At the r2SCAN+rVV10 level, MnGeP$_{2}$ in I$\bar{4}$2d shows a heat of formation of -0.26 eV/atom.

At the r²SCAN level, ordered Na$_{2.75}$Li$_{0.25}$PO$_{4}$ in P$\bar{4}$2$_{1}$c shows a computed E$_{g}$^dir of 5.22 eV.

According to r²SCAN, BaPaO$_{3}$ in Pm$\bar{3}$m has a site magnetic moment (max.) of 0.73 Bohr magnetons, a saturation magnetization of 0.00 T and a ferromagnetic stabilization energy relative to the lowest competing magnetic order of -4 meV per magnetic atom.

At the r²SCAN level, MnOsAs in P-62m shows a magnetic moment per atom of 1.35 Bohr magnetons per atom.

According to r2SCAN+rVV10 with independent particles and HSE06's gap, where absorption reaches 1 per μm, CaInBrCl2 in Cmcm (remark: by direct transitions alone, 0.09 eV above the indirect gap) has a photon energy at α = 1 × 10⁴ cm⁻¹ of 4.07 eV.

According to r²SCAN, LiPt$_{2}$Cu in P6$_{3}$/mmc has an electrical resistivity at 300 K of 4.5 μΩ-cm.

At the anisotropic Eliashberg theory in PBEsol level, LaTh$_{2}$ in I4/mmm shows a superconducting transition temperature from anisotropic Eliashberg theory of 7.4 K.

According to r²SCAN, PbInBr3 in R3c has a magnetic moment per atom of 0.00 Bohr magnetons per atom.

According to r²SCAN, Ca$_{3}$Au$_{3}$SnP$_{2}$ in P$\bar{6}$2m has a V/N of 21.0 Å3/atom.

According to r2SCAN+rVV10, La2SnS4 in Cc has a V/N of 24.3 Å3/atom.

At the r2SCAN with independent particles and HSE06's gap, at 546 nm level, Ca(N$_{3}$)$_{2}$ in Ccce (gap: HSE06, wavelength: 546, thickness: 500) shows a refractive index at 546 nm (for photon energies below the direct gap) of 1.97 and a double refraction at 546 nm (if that is longer than the direct-gap wavelength) of 1.019.

According to PBEsol, fully quasi-harmonic, ThCuPO in P4/nmm has a fully quasi-harmonic average linear thermal expansivity at 300 K using the PBEsol functional of 10.2 ×10⁻⁶ K⁻¹.

According to r²SCAN, ZnSn(BO$_{3}$)$_{2}$ in R$\bar{3}$ has a V/N of 9.6 Å3/atom.

At the r2SCAN+rVV10 level, Hg$_{2}$AlSBr$_{2}$ in C2/m shows a heat of formation of -0.77 eV/atom.

According to r²SCAN, Na2BaSnS4 in I-42m has a smallest principal value of the conduction-band effective mass tensor of 0.48 m₀, a heaviest principal electron mass of 0.52 m₀, an electron effective mass for density of states calculations of 0.46 m₀, an interband spacing to the next-higher band at the electron band edge of 0.97 eV, a minimum interband spacing to the next-higher band over near-edge electron states of 0.91 eV and a m$_{h}$* along the lightest direction of 1.22 m₀.

According to PBEsol, LaCuSn$_{3}$ in I4mm has a logarithmic average phonon frequency ω$_{log}$ of 4.6 meV, a clean-limit London penetration depth of 52 nm, a clean-limit coherence length of 215 nm, a superconducting gap anisotropy on the Fermi surface of 36 % and a λ × mean-squared phonon energy of 56 meV².